| formula | symmetry | system | functional | remark | result |
|---|---|---|---|---|---|
| NpS | Fm-3m | - | PBEsol+D4 | - | atomic volume 19.3 A^3/atom |
| Nb5Te4(101) slab | I4/m | d_slab = 13.7 Å | HSE06 hybrid DFT | - | DOS within ~0.2 eV of EF 0.386 states/eV per atom |
| Cr5Ir | P4/mmm | neutral Cr vacancy (13-fold site), 24-atom cell, Cr-rich | SevenNet-l3i5 (machine-learned potential) | - | E_form 1.72 eV |
| Rb2PdF3Br | Amm2 | - | DD-r2SCANH | doubtful | theoretical width of the largest electronic gap close to EF 5.104 eV |